First-principles data

r2SCAN+rVV10 with HSE06 band edges gives hexagonal TaB2(10-11)/monoclinic Gd3BiO3(001) (remark: this method failed a lab check: a barrier's change between two metals on one substrate; 4f levels left out) a φBn of 0.84 eV and a φBp of -0.22 eV.
HSE06 gives Pt in place of Ti at the interface of C49-TiSi2(021) on Si(110) (1.19×10¹⁴ per cm²) (remark: another sort of site lies lower; a nearly equal site gives another shift; the contact is strongly strained; an idealized interface; the same calculation in r2SCAN failed its lab check) an energy with respect to the main interfacial site when replacing Si in the first atomic layer of silicon of -0.43 eV, a relative energy of the substitutional impurity on the Ti site in the third atomic layer of C49-TiSi2, referenced to the main interface site of 0.00 eV and an E_bulk − E_interface for a substitutional dopant on the Ti site of C49-TiSi2, with E_interface taken at the main interface site of 1.84 eV.